Calculations on molybdenum at an interstitial site in monoclinic hafnium oxide [P2₁/c] (net spin 0 μB at charge 0 and 1 μB at charge -1, in a metastable form at charge 0) with HISS + one-dimensional multiphonon theory with HSE06 coupling (remark: a lower electronic state was found; the carrier changes its orbital on the way; from an extrapolated curve; such values missed their lab check badly, and real capture can be far faster) yield a direct multiphonon capture cross-section at 300 K (electron capture at charge 0) of 2.1e-15 cm².
With HSE06 + one-dimensional multiphonon theory, we obtain for substitutional antimony on the gallium site in gallium nitride (net spin 0 μB at charge +2 and 1 μB at charge +1) (remark: from an extrapolated curve; near or past the s-wave limit, so it only shows fast capture; such values missed their lab check badly, and real capture can be far faster) a direct multiphonon capture cross-section at 300 K (electron capture at charge +2) of 8.3e-12 cm², a direct multiphonon capture cross-section at 150 K (electron capture at charge +2) of 1.8e-11 cm², a direct multiphonon capture cross-section at 450 K (electron capture at charge +2) of 5.1e-12 cm², a direct multiphonon capture coefficient at 300 K (electron capture at charge +2) of 0.00022 cm³/s and an activation energy of the capture cross-section near 300 K (electron capture at charge +2) of -0.03 eV.